{"compound": "H interstitial in an amorphous In-W mixed oxide (In:W = 14:1 by moles of metal)", "method": "DD-PBE0", "remark": "a learned potential made the glass; not checked against measurements; single trapped electrons weren't searched, and may be lower in hybrids", "standard deviation σ of the site-resolved (+1/-1) charge-state transition levels (hydride centers only at charge -1) [eV]": 0.17}